Calculated properties

We ran r2SCAN on K2MgNbTe4 [I-42m] and found that its formation energy is -0.87 eV per atom. When monoclinic Al3C [P2_1/m] is calculated with r2SCAN, the energy above competing phases is 87 meV/atom, the cohesive energy is 4.64 eV/atom and the states at Fermi level is 0.24 per eV per atom. When Al2Mo4O9 [P-3] is calculated with r2SCAN+U, the shear modulus is 93 GPa and the Young's modulus is 243 GPa. When monoclinic NbZr5C5 [C2/m] is calculated with linear response in PBEsol, the electron-phonon coupling λ is 0.35. We ran r2SCAN on the (01-11) trigonal ZnCr2 surface [P-3m1] and found that its work function is 4.40 eV. When PtAu2O5 [P-1] is calculated with r2SCAN, the formation energy is -0.26 eV per atom. When Cu8Bi [P-1] is calculated with r2SCAN, the net magnetic moment is 0.00 μB per atom. When CoInGaO4 [R3m] is calculated with r2SCAN+U, the density is 6.24 g/cm³ and the energy above competing phases is 10 meV/atom. We ran r2SCAN+rVV10 on monoclinic Y2SrTe4 [C2/m] and found that its net magnetic moment is 0.00 μB per atom. We ran r2SCAN on orthorhombic FeNaSe2 [Fddd] and found that its volume is 26.2 Å³ per atom. We ran r2SCAN on orthorhombic Mo7Si3 [Cmmm] and found that its volume is 14.4 Å³ per atom. We ran HSE06 on rhombohedral ZrSc6Sr7O18 [R-3] and found that its calculated least direct gap is 4.96 eV. When orthorhombic Ga2PdSe4 [Pnnm] is calculated with r2SCAN+rVV10, the formation energy is -0.60 eV per atom. When monoclinic V2ZrO5 [C2/c] is calculated with r2SCAN+U, the shear modulus is 88 GPa and the Young's modulus is 231 GPa. When FeRuO4 [P21212] is calculated with r2SCAN, the volume is 10.2 Å³ per atom. We ran r2SCAN+rVV10 on orthorhombic HfGaScO5 [Pnma] and found that its volume is 11.1 Å³ per atom.